Simulation summary

* BaGa₂ (P4/nmm): GGA-PBEsol lattice constant a 4.586 Å, lattice parameter c 7.689 Å
* GeSi₂C₂Sn (P3m1), Bi_{Si} (next to 4 C), 1/8 substitution: GGA-PBEsol lattice constant a 3.581 Å, lattice parameter c 8.746 Å, mean dopant–neighbour distance over the 4 closest atoms 2.407 Å, ΔV_atom/V_atom 5.696 %
* ordered Cd₀.₅Hg₀.₅Br₂ (C2/m): PBE+D3(BJ) lattice constant a 12.78 Å, unit cell dimension b 4.035 Å, lattice parameter c 7.000 Å, mass density 5.917 g/cc, average nearest-neighbor distance ⟨d_NN⟩ 2.809 Å, β (conventional cell) 100.4 deg
* PdSeS (Pca2₁): GGA-PBEsol lattice constant a 5.637 Å, unit cell dimension b 7.309 Å, lattice parameter c 5.722 Å, mass density 6.127 g/cc, average nearest-neighbor distance ⟨d_NN⟩ 2.280 Å, minimum interatomic distance 2.253 Å